Simulation summary

With r2SCAN+rVV10//rev-vdW-DF2, we obtain for the reaction Si₂H₆* + Cl* → SiH₃SiH₂* + HCl* on Si-terminated tetragonal MoSi₂(112) precovered with 8.1 Cl per nm² (1.24 nm² surface supercell) (remark: the same calculation in rev-vdW-DF2 missed its lab check on clean surfaces' barriers; the layer has a lower arrangement that the search missed; the barrier may be too high, as the path starts above the reactants' lowest state; the surface itself rearranges; the layer rearranges into a higher form than its reference, and a lower one may exist; may include a further rebuilding of the surface) a transition-state destabilization relative to the clean surface, both energies referenced to the gas (positive = less stable) of 1.89 eV.